DFT-HSE06 gives substitutional arsenic on the molybdenum site in hexagonal molybdenum(IV) telluride (remark: this method missed its lab check) a most positive thermodynamically stable charge state of 1 e.
DD-RSH-CAM gives cobalt in an interstitial position in zinc-blende indium monophosphide (F-43m, cubic) (remark: a lower state may be missing; a further charge may be stable; this method missed its lab check) a most positive thermodynamically stable charge state of 2 e and a lowest value of q among the stable charge states of 0.00 e.
DD-RSH-CAM gives substitutional aluminum on the germanium site in cristobalite-like germanium(IV) selenide (I-42d, tetragonal) (remark: a lower state may be missing; a further charge may be stable; this method missed its lab check) a most positive thermodynamically stable charge state of 1 e and a lowest value of q among the stable charge states of -1 e.
DFT-HSE06 predicts that Ru on Ti's site in rutile TiO2 (P42/mnm) (remark: a charge may not be stable) has a most positive thermodynamically stable charge state of 4 e.